Simulation summary

Compound  Symmetry  System  Functional  Calculated band gap [eV]
tetragonal Ni₃Co₄Al  P4/mmm  on the lattice of Ti3Co4Al  LDA (VWN)  0.00
WTa5Ag2  P-4m2  -  LDA  0.00